Computed values

## H atom transfer from adsorbed CH$_3$C(CH$_3$)N to the Al-terminated θ-CuAl$_2$(001) surface, leaving CH$_3$C(CH$_2$)N*
optB88-vdW//rev-vdW-DF2 results
remark: the same calculation in rev-vdW-DF2 missed its lab check
activation energy (E$_a$) relative to the adsorbed reactant state: 0.98 eV

## the reaction Hf(HN(CH3)2)(N(CH3)2)N* → Hf(N(CH3)2)N* + HN(CH3)2* on Hf/N-terminated HfN(100)
RPBE//rev-vdW-DF2 results
remark: the program warned about an electronic state
activation energy (E$_a$) relative to the adsorbed reactant state: 1.09 eV